First-principles data

C6H4S4 [P2_1/c] | r²SCAN+D3(BJ) | calculated direct gap Eg,dir: 1.416 eV
Sr2HfSe4 [P2_1/m], constrained to the Ba2HfSe4 lattice | HSE06 | calculated direct gap Eg,dir: 3.126 eV